The reaction N-H* + Ru(C6H6)(chd) → N-Ru(C6H6)(chd·H)* (Ru(C6H6)(chd) = (benzene)(1,3-cyclohexadiene)ruthenium) at a full inhibitor layer of acetic acid (bound by AcOH + NH2* → C2H3O2* + NH3; 4.3 per nm²) on non-crystalline Si3N4 with 4.3 surface NH2 and 4.3 surface NH per square nanometer (1.16 nm² cell, gas at 10 Pa) was studied in transition-state theory on optB88-vdW//r2SCAN+rVV10 (remark: not checked against measurements; a spectator ligand has slipped on or left its metal; its edge-sharing tetrahedra may be unusually reactive; one patch of a glass that a learned potential made; the slab has a lower form; with estimated vibrations), where its Arrhenius activation energy at 250 °C, relative to the adsorbed state equals 1.90 eV, its log10[k(250 °C)/s⁻¹] for the adsorbed precursor state reacting equals -5.1, its log10 of the reverse rate constant in s⁻¹ at 250 °C equals 11.9 and its log10(r_fwd / s⁻¹) per site at 250 °C, reverse reaction neglected equals -10.1.
Within transition-state theory on rev-vdW-DF2//r2SCAN+rVV10, the reaction nPrCOOH → C4H7O2* + H* (by C-H scission; nPrCOOH = butanoic acid) on bare W(110) (1.13 nm² cell, gas at 10 Pa) (remark: this method missed its lab check on sticking probabilities; the adsorbed molecule has a nearly broken bond) is found to have an Arrhenius activation energy at 250 °C, relative to the adsorbed state of 0.49 eV and a log10[k(250 °C)/s⁻¹] for the adsorbed precursor state reacting of 8.7.
Within transition-state theory on HSE06-D3(BJ)//r2SCAN+rVV10, the reaction [C6H6N]* + MoO2Cl2 → Cl* + [C6H6N]MoO2Cl at a full inhibitor layer of aniline (bound by aniline + OH* → C6H6N* + H2O; 2.7 per nm²), less one molecule per cell, on OH-terminated amorphous TiO2 (4.1 OH nm⁻²) (1.46 nm² cell, gas at 10 Pa) (remark: not checked against measurements; a higher saddle may lie on the way; an unconfirmed saddle; one patch of a glass that a learned potential made; with estimated vibrations) is found to have an Arrhenius activation energy at 400 °C, relative to the adsorbed state of 0.60 eV, a log10[k(400 °C)/s⁻¹] for the adsorbed precursor state reacting of 8.7, a log10 of the reverse rate constant in s⁻¹ at 400 °C of 9.6 and a log10 of the reactive sticking coefficient at 400 °C of 0.0.
Within transition-state theory on HSE06-D3(BJ)//r2SCAN+rVV10, the reaction [C2H5O]* + Hf(NMe2)4 → NMe2* + [C2H5O]Hf(NMe2)3 (Hf(NMe2)4 = tetrakis(dimethylamido)hafnium) at a full inhibitor layer of ethanol (bound by EtOH + OH* → C2H5O* + H2O; 4.7 per nm²) on amorphous Ta2O5 with 4.7 OH per nm² (1.27 nm² cell, gas at 10 Pa) (remark: not checked against measurements; from a constrained structure, not a true saddle; one patch of a glass that a learned potential made; the products lie above the transition state; the slab has a lower form; with estimated vibrations) is found to have an Arrhenius activation energy at 250 °C, relative to the adsorbed state of 0.98 eV, a log10[k(250 °C)/s⁻¹] for the adsorbed precursor state reacting of 3.6 and a log10 of the reactive sticking coefficient at 250 °C of -10.4.
Within transition-state theory on rev-vdW-DF2//r2SCAN+rVV10, the reaction O-H* + SiMe2(NMe2)2 → O-SiMe2(NMe2)* + HNMe2 (SiMe2(NMe2)2 = bis(dimethylamino)dimethylsilane) on OH-terminated amorphous Al2O3 (7.2 OH nm⁻²) (1.11 nm² cell, gas at 10 Pa) (remark: this method missed its lab check on sticking probabilities; a higher saddle may lie on the way; one patch of a glass that a learned potential made; the slab has a lower form) is found to have an Arrhenius activation energy at 250 °C, relative to the adsorbed state of 0.70 eV, a log10[k(250 °C)/s⁻¹] for the adsorbed precursor state reacting of 4.9 and a log10 of the reactive sticking coefficient at 250 °C of -5.7.
The reaction RuCp2 → C10H9Ru* + H* (by C-H scission, and then H2O leaves to the gas, taking the surface's OH with it; RuCp2 = bis(cyclopentadienyl)ruthenium) on OH-terminated wz-CoO(0001), 5.7 bridge-bonded OH per nm², a model for cobalt's native oxide (1.40 nm² cell, gas at 10 Pa) was studied in transition-state theory on r2SCAN+rVV10 (remark: this method missed its lab check on sticking probabilities; a higher saddle may lie on the way; an unconfirmed saddle; from a constrained structure, not a true saddle), where its Arrhenius activation energy at 250 °C, relative to the adsorbed state equals 0.65 eV, its log10 of the prefactor of the reaction from the adsorbed state in s⁻¹ at 250 °C equals 12.7, its log10[k(250 °C)/s⁻¹] for the adsorbed precursor state reacting equals 6.5, its log10 of the reverse rate constant in s⁻¹ at 250 °C equals 9.3 and its log10 of the reactive sticking coefficient at 250 °C equals -5.7.
The reaction O-H* + Ti(NMe2)4 → O-Ti(NMe2)3* + HNMe2 (Ti(NMe2)4 = tetrakis(dimethylamido)titanium) on OH-terminated amorphous HfO2 (6.7 OH nm⁻²) (1.19 nm² cell, gas at 10 Pa) was studied in transition-state theory on optB88-vdW//r2SCAN+rVV10 (remark: r2SCAN+rVV10 missed its lab check on sticking probabilities; includes a rearrangement of the surface; one patch of a glass that a learned potential made; other bonds change too), where its Arrhenius activation energy at 250 °C, relative to the adsorbed state equals 0.05 eV and its log10[k(250 °C)/s⁻¹] for the adsorbed precursor state reacting equals 12.1.
Within transition-state theory on rev-vdW-DF2//r2SCAN+rVV10, the reaction HfCp(NMe2)3 → C11H22HfN3* + H* (by C-H scission; HfCp(NMe2)3 = (cyclopentadienyl)tris(dimethylamido)hafnium) at a full inhibitor layer of acetic acid (bound by AcOH → C2H3O2* + ½ H2; 6.7 per nm²) on bare (111) face of copper (1.48 nm² cell, gas at 10 Pa) (remark: not checked against measurements; the inhibitors move aside, over an unknown barrier; with estimated vibrations) is found to have an Arrhenius activation energy at 250 °C, relative to the adsorbed state of 2.30 eV, a log10[k(250 °C)/s⁻¹] for the adsorbed precursor state reacting of -9.5 and a log10 of the reactive sticking coefficient at 250 °C of -24.9.
The reaction HfCp(NMe2)3 → C11H22HfN3* + H* (by C-H scission; HfCp(NMe2)3 = (cyclopentadienyl)tris(dimethylamido)hafnium) at a full inhibitor layer of 1,3-dimethylimidazol-2-ylidene (bound by IMe → C5H7N2* + ½ H2; 3.8 per nm²) on bare Ru(0001) (1.57 nm² cell, gas at 10 Pa) was studied in transition-state theory on rev-vdW-DF2//r2SCAN+rVV10 (remark: not checked against measurements; from a constrained structure, not a true saddle; with estimated vibrations), where its Arrhenius activation energy at 250 °C, relative to the adsorbed state equals 3.72 eV, its log10[k(250 °C)/s⁻¹] for the adsorbed precursor state reacting equals -27.5 and its log10 of the reactive sticking coefficient at 250 °C equals -42.0.
The reaction Ru(tmm)(CO)3 → C7H5O3Ru* + H* (by C-H scission; Ru(tmm)(CO)3 = tricarbonyl(trimethylenemethane)ruthenium) at a full inhibitor layer of ethanol (bound by EtOH → C2H5O* + ½ H2; 4.2 per nm²), less one molecule per cell, on bare (111) face of platinum (1.67 nm² cell, gas at 10 Pa) was studied in transition-state theory on r2SCAN+rVV10 (remark: not checked against measurements; with estimated vibrations), where its Arrhenius activation energy at 250 °C, relative to the adsorbed state equals 1.03 eV, its log10 of the prefactor of the reaction from the adsorbed state in s⁻¹ at 250 °C equals 11.8, its log10[k(250 °C)/s⁻¹] for the adsorbed precursor state reacting equals 1.8, its log10 of the reverse rate constant in s⁻¹ at 250 °C equals 7.1 and its log10 of the reactive sticking coefficient at 250 °C equals -9.3.
The reaction C-H* + RuO4 → C-(RuO4·H)* at a full inhibitor layer of butyltrihydroxysilane (bound by Si(nBu)(OH)3 → SiC4H11O3* + H*; 2.8 per nm²), less one molecule per cell, on methylated amorphous SiO2 (a model of SiOCH), with 2.8 Si-CH3 and 1.4 OH per nm² (1.45 nm² cell, gas at 10 Pa) was studied in transition-state theory on HSE06-D3(BJ)//r2SCAN+rVV10 (remark: not checked against measurements; its electronic state is in doubt; one patch of a glass that a learned potential made; the slab may have a lower form; with estimated vibrations), where its Arrhenius activation energy at 250 °C, relative to the adsorbed state equals 1.17 eV, its log10[k(250 °C)/s⁻¹] for the adsorbed precursor state reacting equals -0.7, its log10 of the reverse rate constant in s⁻¹ at 250 °C equals -9.0 and its log10 of the reactive sticking coefficient at 250 °C equals -9.2.
The reaction [C2H3O2]* + RuCp2 → C5H5* + [C2H3O2]Ru(C5H5)* (RuCp2 = bis(cyclopentadienyl)ruthenium) at a full inhibitor layer of acetic acid (bound by AcOH → C2H3O2* + ½ H2; 5.6 per nm²) on clean (100)-oriented TiN surface (1.78 nm² cell, gas at 10 Pa) was studied in transition-state theory on rev-vdW-DF2//r2SCAN+rVV10 (remark: not checked against measurements; from a constrained structure, not a true saddle; with estimated vibrations), where its Arrhenius activation energy at 250 °C, relative to the adsorbed state equals 4.04 eV, its log10[k(250 °C)/s⁻¹] for the adsorbed precursor state reacting equals -26.2 and its log10 of the reactive sticking coefficient at 250 °C equals -39.7.
Within transition-state theory on optB88-vdW//r2SCAN+rVV10, the reaction Ru(EtCp)2 → C14H17Ru* + H* (by C-H scission, and then H2O leaves to the gas; Ru(EtCp)2 = bis(ethylcyclopentadienyl)ruthenium) at a full inhibitor layer of aniline (bound by aniline + OH* → C6H6N* + H2O; 4.2 per nm²), less one molecule per cell, on Cu2O(100) with 5.6 bridging OH/nm² (model of native copper oxide) (1.43 nm² cell, gas at 10 Pa) (remark: not checked against measurements; an unconfirmed saddle; with estimated vibrations) is found to have an Arrhenius activation energy at 250 °C, relative to the adsorbed state of 1.38 eV, a log10[k(250 °C)/s⁻¹] for the adsorbed precursor state reacting of -0.9, a log10 of the reverse rate constant in s⁻¹ at 250 °C of 10.4 and a log10 of the reactive sticking coefficient at 250 °C of -13.2.
Within transition-state theory on r2SCAN+rVV10, the reaction Si2H6 → SiH2(SiH3)* + H* on clean (100) surface of Si0.5Ge0.5 with p(2×2) ordering of buckled dimers (1.22 nm² cell, gas at 10 Pa) (remark: this method missed its lab check on sticking probabilities; a lower path may exist; one random arrangement of the alloy) is found to have an Arrhenius activation energy at 250 °C, relative to the adsorbed state of 0.13 eV, a log10 of the prefactor of the reaction from the adsorbed state in s⁻¹ at 250 °C of 11.3, a log10[k(250 °C)/s⁻¹] for the adsorbed precursor state reacting of 10.0, a log10 of the reverse rate constant in s⁻¹ at 250 °C of -1.7 and a log10(r_fwd / s⁻¹) per site at 250 °C, reverse reaction neglected of 3.7.
The reaction MoF5* + H2 → MoHF4* + HF on AlN(0001), with NH2 on three in four of the top Al atoms and NH3 on the rest, carrying the product of N-H* + MoF6 → N-MoF5* + HF (1.00 nm² cell, gas at 10 Pa) was studied in transition-state theory on optB88-vdW//r2SCAN+rVV10 (remark: not checked against measurements; a lower path may exist; the polar slab has an unscreened field; the precursor's own reaction is doubtful; the reference surface relaxed to a lower form), where its Arrhenius activation energy at 250 °C, relative to the adsorbed state equals 1.35 eV, its log10[k(250 °C)/s⁻¹] for the adsorbed precursor state reacting equals -3.3 and its log10 of the reactive sticking coefficient at 250 °C equals -16.2.
The reaction O-[C3H9Si]* + HfCl4 → O-HfCl3* + [C3H9Si]Cl at a full inhibitor layer of (dimethylamino)trimethylsilane (bound by SiMe3(NMe2) + H* → SiC3H9* + C2H7N; 3.0 per nm²) on hydroxylated m-ZrO2(-111) with 4.5 × 10¹⁴ bridging OH/cm² (1.33 nm² cell, gas at 10 Pa) was studied in transition-state theory on rev-vdW-DF2//r2SCAN+rVV10 (remark: not checked against measurements; from a constrained structure, not a true saddle; the top may be a constrained point on the way into the layer; with estimated vibrations), where its Arrhenius activation energy at 250 °C, relative to the adsorbed state equals 1.03 eV, its log10[k(250 °C)/s⁻¹] for the adsorbed precursor state reacting equals 2.7, its log10 of the reverse rate constant in s⁻¹ at 250 °C equals 3.2 and its log10 of the reactive sticking coefficient at 250 °C equals -11.9.
The reaction OH* + EtOH → OEt* + H2O (EtOH = ethanol) on amorphous MoO3 with an OH density of 4.1 nm⁻², as a model of native Mo oxide (1.46 nm² cell, gas at 10 Pa) was studied in transition-state theory on HSE06-D3(BJ)//r2SCAN+rVV10 (remark: r2SCAN+rVV10 missed its lab check on sticking probabilities; one patch of a glass that a learned potential made), where its Arrhenius activation energy at 250 °C, relative to the adsorbed state equals 0.86 eV, its log10[k(250 °C)/s⁻¹] for the adsorbed precursor state reacting equals 4.3 and its log10 of the reactive sticking coefficient at 250 °C equals -3.5.
Within transition-state theory on optB88-vdW//r2SCAN+rVV10, the reaction MoOF4 → MoOF3* + F* at a full inhibitor layer of acetylacetone (enol) (bound by Hacac → C5H7O2* + ½ H2; 3.3 per nm²) on bare (110) face of molybdenum (1.54 nm² cell, gas at 10 Pa) (remark: not checked against measurements; each molecule is taken to wait as the bound ion; from a constrained structure, not a true saddle; other bonds change too; the adsorbed precursor is ionized, so this holds only at about one per cell; the top may be a constrained point on the way into the layer; with estimated vibrations) is found to have an Arrhenius activation energy at 400 °C, relative to the adsorbed state of 1.87 eV, a log10[k(400 °C)/s⁻¹] for the adsorbed precursor state reacting of -1.7 and a log10(r_fwd / s⁻¹) per site at 400 °C, reverse reaction neglected of -5.0.
The reaction O-H* + Si3H8 → O-SiH(SiH3)2* + H2 on amorphous Si2N2O surface terminated with 1.7 NH2, 3.4 OH and 3.4 NH groups per nm² (1.18 nm² cell, gas at 10 Pa) was studied in transition-state theory on r2SCAN+rVV10 (remark: this method missed its lab check on sticking probabilities; its edge-sharing tetrahedra may be unusually reactive; one patch of a glass that a learned potential made; the slab has a lower form), where its Arrhenius activation energy at 250 °C, relative to the adsorbed state equals 1.33 eV, its log10 of the prefactor of the reaction from the adsorbed state in s⁻¹ at 250 °C equals 12.5, its log10[k(250 °C)/s⁻¹] for the adsorbed precursor state reacting equals -0.4, its log10 of the reverse rate constant in s⁻¹ at 250 °C equals -5.9 and its log10 of the reactive sticking coefficient at 250 °C equals -13.2.